1. TaNbCN (space group R3m), no spin: DFT-r2SCAN energy of formation -0.82 eV per atom
2. KTlRuCl<sub>4</sub> (space group I4mm): r²SCAN+rVV10 density 4.60 g/cm³, energy above competing phases 149 meV/atom, cohesive energy 3.38 eV/atom